DFT results

Formula	Case	Method	Remark	Effective U for charge state 0 [eV]	Effective U for charge state -1 [eV]
a P vacancy near the interface of HfO2 on In-terminated InP(001)	4.9 Å into the InP from interface 2, the lower cation-terminated (001) face of InP against HfO2, at a site bonded to 4 In	HSE06 hybrid DFT	one site in one model; this method missed its lab check	-0.33	0.94